Crystal	Space group	Theory	Elastic constant C<sub>44</sub> [GPa]	ν<sub>VRH</sub>	Longitudinal wave velocity of the polycrystalline aggregate [km/s]	Transverse wave speed c<sub>T</sub> in a polycrystalline solid [km/s]	θ<sub>D</sub>^el [K]
MgHg<sub>2</sub>ZnTe<sub>4</sub>	#160	PET-MAD-S 1.6 (machine-learned potential)	11.56	0.344	3.051	1.486	154.6
CaPtAl	P-62m	PET-OMat-S (machine-learned potential)	41.18	0.339	4.156	2.054	252.6